Simulation summary

At the r2SCAN+rVV10 level, the band of the bend of OH bonded to Si (mixed with the Si-O stretch of OH bonded to Si; motion of the slab's own bonds; the higher in wavenumber of 2 such; one mode per cell) at the reacting site before the step O-H* + Si2Cl6 → O-Si(SiCl3)Cl2* + HCl (SiCl3 = trichlorosilyl) on SiO2 (amorphous, surface OH: 4.1 nm⁻²) (1.5 nm² cell) (remark: one small patch, and a learned potential made the glass; less sure, as it couples to atoms that were held) shows a band composition (share of the assigned motion) of 61 %.